Calculated properties

| Formula | Space group | Theory | Result |
|---|---|---|---|
| MnAl4 | I4/m | DFT (PBEsol) | calculated band gap 0.00 eV |
| TiNb9 | P4/mmm | MS2 | density of states within about 0.2 eV of the Fermi level 1.637 states/eV per atom |